Calculated properties

compound & space group & system & method & remark & result \\
\hline
LiYS₂ & I4₁/amd & under biaxial strain of -0.8% in the (001) plane & GGA-PBEsol & - & static k value 20 \\
AgCuIn2Se2S2 & P1 & - & AK13 & - & hole effective mass (harmonic mean over directions) 0.543 m₀ \\
SrZnSn & P6₃/mmc & - & DFT-LDA & - & computed VBM–CBM gap 0.0 eV \\
Mo₂RuCu & Cmmm & fixed Ta₂RuCu cell & r2SCAN meta-GGA & - & DOS within ~0.2 eV of EF 0.856 states/eV per atom; average electron speed at the Fermi level 3.697 10⁵ m/s; isotropically averaged Drude plasma energy 5.384 eV; directionally averaged resistivity–mean free path product 8.208 10⁻¹⁶ Ω m² \\
AgGaSn₂ & P4/mmm & - & GGA-PBEsol & - & DOS within ~0.2 eV of EF 0.369 states/eV per atom \\
BeO₂ & Pa3̄ & - & HSE06+BSE & - & lowest direct exciton binding energy 1.902 eV; first bright exciton energy EX 4.882 eV; n(589 nm) with excitonic effects 1.907 \\
Pb₂TiSe₂S₂ & Fmm2 & - & r2SCAN meta-GGA & - & formation energy per atom -0.9 eV/atom \\
Ba₃MoO₆ & C2/m & under biaxial strain of -1% in the (010) plane & PET-MAD-S 1.6 (machine-learned potential) & - & ΔE vs. the undeformed cell 1.763 meV per atom; average of the two in-plane principal stresses (tension taken as positive) -1.721 GPa \\
PbC2Si5 & Cm & - & PET-MAD-S 1.6 (machine-learned potential) & doubtful: it relaxed to a cell whose proportions differ from the given one's by over 8% & volume 16 Å^3/atom \\
SrZnC₂N₄ & Cmcm & - & r2SCAN meta-GGA & - & hole effective mass (harmonic mean over directions) 1.569 m₀ \\
orthorhombic NiGe & Pnma & - & r2SCAN meta-GGA & - & DOS within ~0.2 eV of EF 0.298 states/eV per atom \\
Ta₃AlC₂ MAX phase & - & [11̄00] axis strained uniaxially by +1% & r2SCAN meta-GGA & without LO-TO splitting & highest phonon wavenumber at q = 0 (without LO–TO splitting) 695 1/cm \\
YTi3 & Cmcm & - & PET-OMat-S (machine-learned potential) & - & formation energy per atom 0.2 eV/atom \\
ordered Ge₀.₄Si₀.₆ & R3m & - & GFN1-xTB (tight binding) & - & volume 23 Å^3/atom \\
Sr₂LaFe₂RuO₉ & P3̄m1 & - & GGA-PBEsol & doubtful: the cell and its end members may not have kept one structure & energy relative to the composition-weighted average of Sr₂LaFe₃O₉ and Sr₂LaRu₃O₉ in their P3̄m1 forms -7.941 meV per atom \\
FeRh₃Al₂ & P4/mmm & +3% strain along [100], no Poisson relaxation & HISS & - & computed VBM–CBM gap 0.0 eV \\
CdZnSeTe & R3m & +1.6% biaxial strain in the (10-10) plane & SCAN+rVV10 & - & computed VBM–CBM gap 0.9 eV \\
ordered Sr₀.₅Ca₀.₅O₂ & C2 & - & r2SCAN+D3(BJ)-ATM & - & volume 14 Å^3/atom \\
Rb₂PBr₅ & I4mm & - & BLYP+D3(BJ) & - & lowest zone-centre optic mode frequency (negative when imaginary) 21.73 1/cm \\
ordered Ga₀.₅Al₀.₅N & R3̄m & +2.4% strain along [112̄0], no Poisson relaxation & HSE03 & - & computed VBM–CBM gap 3.1 eV \\
RbAgAsCl₆ & C2 & - & SevenNet-l3i5 (machine-learned potential) & - & bulk modulus K 12 GPa \\
ordered HgS₀.₂₅Te₀.₇₅ & R3m & fixed Cd₄STe₃ cell & MGGAC & - & DOS within ~0.2 eV of EF 0.030 states/eV per atom \\
ordered Mg₀.₄Hg₀.₄Zn₀.₂S & R3m & under biaxial strain of -2.25% in the (112̄0) plane & r2SCAN meta-GGA & without LO-TO splitting & highest phonon wavenumber at q = 0 (without LO–TO splitting) 404 1/cm \\
ordered GeS₀.₅Se₁.₅ & Pm & fixed Hf₂SSe₃ cell & mTASK & - & computed VBM–CBM gap 0.8 eV \\